Calculated properties

Ti5Si3O (space group P63/mcm, No. 193), neutral N_i, 36-atom cell, chemical potentials of the pure elements; DFT-LDA (remark: doubtful: it includes the strain energy of another functional's geometry); formation energy E_f -0.9 eV
MgHf2O5 (space group Cmcm, No. 63); DFT (PBEsol); V/N 13 Å³ per atom
PdAl (space group P213), Mg substituting for Pd, 12.5% Mg; v2-sregTM; N(E) within ~0.4 eV of EF 0.212 states/eV per atom
CaTiSb2 (space group R-3m, No. 166), Ga_Ti, 1/7 substitution; DFT (PBEsol); substitution energy 1.6 eV
Ag2Cu3F8 (space group C2/m, No. 12); HSE06 hybrid DFT; largest single-site spin moment (m_max) 0.842 μB
Mo5Cr4 (space group I4/mmm), neutral Cr vacancy, 27-atom cell; OFR2 (remark: doubtful); N(E) within ~0.4 eV of EF 0.797 states/eV per atom
ZrAg2 (space group I4/mmm, No. 139), Ta_Zr, 1/9 substitution; r2SCAN meta-GGA; N(E) within ~0.4 eV of EF 0.510 states/eV per atom
MoTe2, 2D form; DFT-LDA (remark: doubtful: it includes the strain energy of another functional's geometry); E_form -0.1 eV atom⁻¹
ordered Cs0.5Rb0.5InO (space group Cm, No. 8), (010) facet, thickness t = 3.6 Å; r2SCAN meta-GGA (remark: doubtful: the cells may differ in a second way, such as a distortion that only some of them made, so their differences needn't come from the stated change); electron affinity (EA) 1.2 eV
Ag2BiSbSe4 (space group Imma, No. 74); r2SCAN+SOC; theoretical band gap Eg 0.3 eV
Y2InP (space group R-3m, No. 166), (11-20) facet, thickness t = 3.9 Å; SevenNet-0 (machine-learned potential); surface formation energy 1.1 J m-2
MgNiIn (space group Pnma, No. 62), (010) facet, thickness t = 8.6 Å; HSE03; work function φ 4.0 eV
RbCrSnSe4 (space group Pm, No. 6), Ga_Sn, 1/4 substitution; DFT (PBEsol) (remark: doubtful: the moment doesn't fit the electron count, so bands are partly filled on this k-mesh); M_tot per cell 10.72 μB; largest single-site spin moment (m_max) 2.735 μB
ordered Sn0.5Ge1.5SiN4 (space group R-3m, No. 166), B_Si, 1/4 substitution; HSE06 hybrid DFT (remark: doubtful: it includes the strain energy of another functional's geometry); substitution energy 3.9 eV
BaAl2S4 (space group I422, No. 97), (100) facet, thickness t = 15.3 Å; r2SCAN+D4; valence band maximum below the vacuum level 6.4 eV
ordered CaZn2In1.5Ga0.5 (space group P-4m2, No. 115); r2SCAN+D3(BJ)-ATM; N(E) within ~0.4 eV of EF 0.339 states/eV per atom